First-principles data

AgZrHf(100) surface (I4mm), 6.4 Å thick film / MACE-MPA-0 (machine-learned potential) / E_surf 1.65 J/m²
GaPd14Mn (P4/mmm), neutral vacancy on the Pd sublattice (site 4 of 5), 32-atom host supercell, chemical potentials taken from the elemental phases / r2SCAN / energy of formation 1.07 eV
Al2GaPt4Y (R-3m), neutral vacancy on the Ga sublattice, periodic cell with 32 atoms / r2SCAN / average DOS within approximately ±0.4 eV of the Fermi level 0.315 states/eV per atom
Nb5Te4 (I4/m) / SOGGA / average DOS within approximately ±0.2 eV of the Fermi level 0.622 states/eV per atom
1T-zirconium ditelluride (P-3m1), Ru atom occupying a Zr lattice site, 1 of 9 replaced / r2SCAN+rVV10 / average DOS within approximately ±0.4 eV of the Fermi level 0.324 states/eV per atom
IrScBa2O6 (Fm-3m), Br atom occupying an O lattice site, 1 of 18 replaced / PBEsol (remark: doubtful) / ΔE_sub 3.68 eV
PdPt2Ge (Fmmm), Si atom occupying a Ge lattice site, 1 of 8 replaced / PBEsol / average DOS within approximately ±0.4 eV of the Fermi level 0.350 states/eV per atom
InZn2La2(100) surface (P4/mbm), 14.4 Å thick film / r2SCAN / WF 2.74 eV